Computed values

| Crystal | Symmetry | System | Theory | Remark | Result |
|---|---|---|---|---|---|
| the reaction AlH2(acac)* → AlH2* + acac* on Pt(111) | - | acac: acetylacetonate | r²SCAN+rVV10//rev-vdW-DF2 | the same calculation in rev-vdW-DF2 missed its lab check; the path may rise further; only an estimate, as no saddle converged; further bonds break past the saddle | activation barrier from the adsorbed reactant 0.08 eV; energy of the transition state relative to the gas-phase reactant -0.54 eV |
| β-trisilicon tetranitride | - | defect pair of silicon-site boron and silicon-site magnesium, ground-state structure at each charge state q | HSE06 | not checked against measurements | relaxation volume (charge 0) 4.7 Å³ |
| vanadium aluminium carbide | P6₃/mmc, hexagonal | aluminum-site magnesium | RPBE on r²SCAN geometries | not checked against measurements | solution energy (against bulk Mg and bulk Al) 1.09 eV |
| non-crystalline In-Ga oxide of metal composition In:Ga = 1:2 | - | metal with a share of the trapped electrons at interstitial H (charge -1; with two electrons trapped on metals) | HSE06 on r²SCAN geometries | such values missed their lab check, which had only other elements; a learned potential made the glass; some sites may ionize in a larger cell; some sites aren't minima in HSE06; most sites include a lasting rearrangement of the glass; most sites are probably less stable than at charge +1 | size of the quadrupole coupling C_Q of ¹¹⁵In (mean over 40 sites where that is In) 316 MHz; size of the quadrupole coupling C_Q of ¹¹⁵In (lowest of 40 sites where that is In) 116 MHz; size of the quadrupole coupling C_Q of ¹¹⁵In (highest of 40 sites where that is In) 502 MHz; scatter (1σ) of the size of the quadrupole coupling C_Q of ¹¹⁵In (over 40 sites where that is In) 92 MHz; size of the quadrupole coupling C_Q of ¹¹⁵In (mean over the 6 sites where it's bonded to 3 O) 374 MHz; size of the quadrupole coupling C_Q of ¹¹⁵In (mean over the 22 sites where it's bonded to 4 O) 323 MHz |
| gaseous PbF4 | - | name: lead tetrafluoride | binary-encounter-Bethe (BEB) theory on G0W0 levels//ωB97X-D3(BJ) | not checked against measurements; too low, as an outer core shell is left out | total electron-impact ionization cross section at 500 eV 4.65 Å²; total electron-impact ionization cross section at 1000 eV 2.95 Å² |
| dissociation of adsorbed SiH₃N(CH₃)₂ into adsorbed SiH₂N(CH₃)₂ and adsorbed H on the Si-terminated (111) surface of CoSi₂ precovered with 3.4 ethylcyclopentadienyl (EtCp) per nm² | - | A = 1.49 nm² | harmonic transition-state theory on rev-vdW-DF2 | this method missed its lab check on clean surfaces' barriers; the layer has a lower arrangement that the search missed; the barrier may be too high, as the path starts above the reactants' lowest state; may be too fast, as any rise to the separated fragments isn't counted | log10 of the forward rate constant in s⁻¹ (200 °C) -8.1; log10 of the forward rate constant in s⁻¹ (300 °C) -5.0; log10 of the forward rate constant in s⁻¹ (400 °C) -2.7; log10 of the reaction probability per collision from the gas (300 °C, if the layer doesn't block it) -18.0 |
| boron nitride | F4̄3m, cubic | boron-site rhodium, chemical potentials referenced to the elemental phases | HSE06 | a hybrid suits this metal reservoir poorly; not checked against measurements | formation energy with Fermi level in mid gap 10.93 eV; most stable charge with Fermi level in mid gap 0.00 e; formation energy with Fermi level at valence band top (charge +2) 7.47 eV; formation energy with Fermi level at valence band top (charge +1) 8.60 eV; formation energy with Fermi level at valence band top (charge 0) 10.93 eV; formation energy with Fermi level at valence band top (charge -1) 14.27 eV |
| hexagonal lanthanum(III) oxide | P3̄m1, trigonal | defect pair of lanthanum-site aluminum and an oxygen-site vacancy, charge +2, on the O site with 6 La at 2.73 Å and the O site with 4 La at 2.37 to 2.45 Å, atom: O with 1 Al at 1.81 Å and 3 La at 2.38 to 2.43 Å, 1.8 Å from the defect | HSE06 ΔSCF on r²SCAN geometries | such values missed their lab check | core-level O 1s binding-energy shift (relative to the same site in the perfect crystal) 0.88 eV; core-level O 1s binding-energy shift (relative to the mean over O's sites in the perfect crystal) 1.01 eV |
| SiCl3 adsorbed on Ni-terminated δ-Ni2Si(100) (axes b < a < c) precovered with 3.8 SiCl per nm² | - | 1.05 nm² cell | rev-vdW-DF2 | - | shortest bond from adsorbate Si to surface Ni 2.22 Å; shortest bond from adsorbate Cl to surface Ni 2.27 Å; longest Cl-Si bond length within the adsorbate 2.21 Å |
| C | Fd-3m | Nb on C's site, charge 0, spin 1/2, about D2d symmetry, nucleus: Nb with 12 C at 1.89 to 2.59 Å, part of the defect and with the most spin | r²SCAN on HSE06 geometries | not checked against measurements | quadrupole coupling eQVzz/h of ⁹³Nb -51.1 MHz |
| bare In₀.₅Ga₀.₅As(110) surface | - | surface In atom (bonded to 2 As, and to 2 O of the adsorbate; 0.7 Å below the adsorbate-free surface's top heavy atom) beside intact adsorbed RuO4, 0.69 nm⁻² coverage | r²SCAN ΔSCF on r²SCAN+rVV10 geometries | its lab check passed, but had no case like this; the alloy is an ordered stand-in; its calibration, in a metal, may not carry over; a bond of the surface opens | core-level In 3d5/2 binding energy (from the vacuum level of the adsorbate-free surface, calibrated to one measured line) 449.46 eV |
| O dangling bond (backed by one Si) with added H near the interface of SiO2 on Si(001) under 1.5% biaxial compression | - | 5.4 Å into the a-SiO₂ from interface 1 | HISS | one site in one model; shallow levels aren't counted; a lower structure may be missing | stable charge across the gap of Si 0.00 e |
| CF2 adsorbed on bare tetragonal W2N(001), of the β-Mo2N type | - | coverage 0.68 per nm², intact | vdW-DF2 | the same calculation in r2SCAN+rVV10 missed its lab check; the surface is metastable, as it has a lower form; at best metastable, as a reacted form is lower in r2SCAN+rVV10 | adsorption energy (negative if bound) -2.64 eV |
| reconstructed clean monoclinic HfO₂(001) in which each replaced O then gave way to 2 Br, at 0.9 per nm² | - | recoil ejection of HfBr from the surface, kick along the outward normal to the group HfBr as a whole with ligands that it shared with its neighbours, which has 4 Hf-O and 1 Hf-Br bonds to the surface and whose Hf lies 1.93 Å below the highest atom, 1.06 nm² cell at 0 K | RPBE on r²SCAN geometries | not checked against measurements | frozen-atom removal energy (to take neutral HfBr far away with every atom frozen) 16.61 eV |
| reaction NiCl₂* + H* → NiCl* + HCl* on the Ni(111) surface | - | - | harmonic transition-state theory on r²SCAN+rVV10//rev-vdW-DF2 | the same calculation in rev-vdW-DF2 missed its lab check on barriers; the saddle is only one stage's, and another may be higher; DFT didn't follow the whole path | log10 of the forward rate constant in s⁻¹ (200 °C, per site at unit coverages) -7.9; log10 of the forward rate constant in s⁻¹ (300 °C, per site at unit coverages) -3.9; log10 of the forward rate constant in s⁻¹ (400 °C, per site at unit coverages) -1.1; log10 of the backward rate constant in s⁻¹ (300 °C, per site at unit coverages) 11.9 |
| Mg/Mo co-doped rocksalt AlN with 37.5% Mg and 12.5% Mo on the cation sites | - | zero stress, one Al₂₄Mg₁₈Mo₆N₄₈ special quasirandom structure (SQS) | r²SCAN | not checked against measurements | lattice constant a 4.202 Å |
| B4 zinc monoxide | - | nitrogen interstitial defect, charge 0, spin 1/2, about Cs symmetry, nucleus: Zn with 1 N at 1.93 Å and 3 O at 1.96 to 1.97 Å, 1.93 Å from the atom with the most spin | DD-PBE0 on HSE06 geometries | - | quadrupole coupling eQVzz/h of ⁶⁷Zn -11.5 MHz; net spin on the atom (in its Voronoi cell) 0.005 electrons |
| bixbyite indium sesquioxide | - | defect pair of indium-site gallium and an indium-site vacancy, In sites with 6 O ligands, mean bond length 2.19 Å, and 6 O ligands, mean bond length 2.19 Å, net spin moment 0 μB when the charge is -1 and 1 μB when it is -2, metastable geometry at charge -1 | DD-r²SCAN | one charge is never the lowest (negative U) | transition level above valence band (-1/-2) 2.47 eV; transition level below conduction band (-1/-2) 1.05 eV |
| bilayer of boron phosphide on MoSSe (Se-Mo-S from the bottom) in AbA Ba stacking | - | bottom-up stacking notation, uppercase anions, strained into a commensurate 1×1 cell | rev-vdW-DF2 | not checked against measurements | electrostatic potential step (vacuum above minus below) -596.9 mV; interlayer shear mode of rigid layers 12.3 cm-1; interlayer breathing mode of rigid layers 54.5 cm-1 |
| Ir atom inserted into amorphous Ga₂O₃ | - | averaged over cells with only the lowest-energy site of each counted | DD-PBE0 on r²SCAN geometries | not checked against measurements; a learned potential made the glass; charge or spin leaves the guest in some cells; an electronic state is unsure; this method may prefer other sites | transition level above valence band (+1/-1) 4.33 eV |
| osmium monosilicide | Pm3̄m, cubic | freestanding (111) thin film (t = 0.76 nm), 9 atomic layers thick, Si-terminated top and bottom, current in the [101̄] direction at 300 K | PBEsol + non-self-consistent spin-orbit coupling on rescaled r²SCAN geometries | not checked against measurements | ballistic conductance per width (Fermi level shifted by -0.2 eV) 7.06 G₀/nm; ballistic conductance per width (Fermi level shifted by -0.1 eV) 6.63 G₀/nm; ballistic conductance per width (Fermi level shifted by +0.1 eV) 4.72 G₀/nm; ballistic conductance per width (Fermi level shifted by +0.2 eV) 4.14 G₀/nm |
| Ta(110) whose terrace holds 3.3 F atoms per nm² | - | etch step *TaF + *F → TaF2(g) (the Ta is an adatom, and takes F from the terrace), cell area 1.23 nm² | RPBE//r²SCAN+rVV10 | not checked against measurements; a higher saddle may lie on the way | reverse barrier (from the adsorbed products) 0.49 eV |
| α-cristobalite SiO₂(101) surface with 4.9 single silanol groups per nm² | - | band of the Si-O stretch of OH bonded to Si (the lower in wavenumber of 2 such; one mode per cell) at the reacting site after the step O-SiMe3* + ZnEt2 → O-ZnEt* + SiMe3Et (earlier: SiMe3(NMe2) binds at O-H and loses NMe2 as HNMe2), simulation cell of 1.6 nm² | rev-vdW-DF2 | not checked against measurements; the product may have lower forms | infrared intensity (per cell, field normal to the surface) 85 km/mol |
| isolated silver adatom on the (100) surface of copper subjected to 3% tensile biaxial strain | - | - | transition-state theory on RPBE with r²SCAN+rVV10's prefactor | not checked against measurements | rate per path of hopping in the easiest direction (25 °C) 1.2e+06 s⁻¹; rate per path of hopping in the easiest direction (100 °C) 2.3e+07 s⁻¹; rate per path of hopping in the easiest direction (250 °C) 6.4e+08 s⁻¹; rate per path of hopping in the easiest direction (400 °C) 4e+09 s⁻¹ |
| non-crystalline Ga-Zn oxide of metal composition Ga:Zn = 1:1 | - | Ga atom (with a share of the trapped electrons; neighbours O at 1.86, 1.92 and 1.96 Å; nearest metal Zn at 2.44 Å; 3.38 Å from the defect) at interstitial H (charge -1; as a hydroxyl; nearest metals Zn at 2.2 Å, Zn at 2.3 Å, Ga at 2.4 Å, Ga at 2.5 Å and Zn at 2.6 Å) | r²SCAN | a learned potential made the glass; metals trap two of the electrons; includes a lasting rearrangement of the glass | gain of s electrons in the atom's sphere (relative to the same atom without the defect) 0.11 |
| gaseous GaCl2(iPr-amd) | - | name: dichloro(N,N'-diisopropylacetamidinato)gallium | ωB97M-V//ωB97X-D3(BJ) | - | Ga 4s share of the extra electron's orbital in the relaxed anion 35 %; Ga 4p share of the extra electron's orbital in the relaxed anion 24 %; Cl 3p share of the extra electron's orbital in the relaxed anion 20 %; N 2p share of the extra electron's orbital in the relaxed anion 10 %; share of the extra electron's orbital in the relaxed anion that lies outside the free atoms' occupied shells 5 %; root-mean-square radius of the extra electron's orbital in the relaxed anion 2.1 Å |
| reaction Al(dmap)(CH3)2* → Al(dmap)(CH3)* + CH3* on Al/Cu-terminated η2-CuAl(001) (axes b < c < a) | - | dmap: 1-dimethylamino-2-propoxide | r²SCAN+rVV10//rev-vdW-DF2 | this method puts whole depositions too far uphill | reaction energy (each species adsorbed separately) -0.02 eV |
| ordered Mg₀.₂₅Zn₀.₇₅Se | P4̄3m, cubic | selenium-site carbon, chemically ordered alloy | DD-RSH-CAM | a charge may not be stable | transition level above valence band (+4/+3) 0.14 eV; transition level below conduction band (+4/+3) 3.23 eV; transition level above valence band (+3/+2) 0.58 eV; transition level below conduction band (+3/+2) 2.79 eV; transition level above valence band (+2/+1) 0.62 eV; transition level below conduction band (+2/+1) 2.75 eV |
| SiO₂ on Si₀.₅Ge₀.₅(001) strained to the silicon lattice | - | Si dangling bond (backed by two Si and one Ge, a centre of the Pb family) with added F near the interface, Si₀.₅Ge₀.₅ side of interface 1, d = 0.9 Å | r²SCAN | one site in one model; one charge is only metastable; a lower structure may be missing; the passivant doesn't stay bonded at the defect; the defect moves or rebonds away from this site; its rebonding leaves an atom further out short of a bond; its depth differs with its charge; the same calculation in HSE06 missed its lab check | transition level above valence band of Si0.5Ge0.5 (0/-2) 1.25 eV; transition level above valence band of Si0.5Ge0.5 (-1/-2) 0.59 eV |
| ordered Hf₀.₅Zr₀.₅O₂ | Pc, monoclinic | defect pair of oxygen-site carbon and oxygen-site carbon, polar orthorhombic phase, Hf and Zr in alternate (001) planes, charge -1, spin 1/2, on the O site with 2 Hf and 2 Zr at a mean 2.19 Å and the O site with 2 Hf and 2 Zr at a mean 2.19 Å, about C1 symmetry, nucleus: C with 1 C at 1.46 Å, 2 Zr at 2.19 to 2.21 Å and 2 Hf at 2.33 to 2.56 Å, part of the defect and with the most spin | PBEsol on HSE06 geometries | this charge is never the stable one | isotropic ¹³C hyperfine coupling a 21.2 MHz; axial ¹³C hyperfine coupling b (A∥ = a + 2b) 31.4 MHz; net spin on the atom (in its Voronoi cell) 0.355 electrons |
| perovskite BaTiO3 with 1 Ta for Ti and 1 N for O in 8 formula units | - | lowest arrangement found, stress-free, space group Cm | r²SCAN+rVV10 | not checked against measurements | mean bond length of Ba 2.839 Å; shortest bond of Ba 2.755 Å; effective coordination number of Ba 11.9; largest displacement of Ba from its ideal site 0.13 Å; mean bond length of Ti 1.953 Å; shortest bond of Ti 1.849 Å |
| amorphous InGaZnO_x (In/Ga/Zn molar ratio 5/1/3) | - | In atom (bonded to 5 O and 1 H; to 5 O without the defect; 1.96 Å from the defect) at interstitial H (charge -1; as H on metal; nearest metals In at 2.0 Å, In at 2.0 Å, Zn at 2.6 Å, Zn at 3.0 Å and Ga at 3.2 Å) | r²SCAN | not checked against measurements; a learned potential made the glass; usually not the lowest form at this charge; without the cell's charged background, about 0.2 eV higher per unit of positive charge; with the core hole its sign may differ | initial-state In 1s binding-energy shift (relative to its element's mean in the defect-free film) -0.20 eV; initial-state In 1s binding-energy shift (relative to the same atom without the defect) -0.07 eV |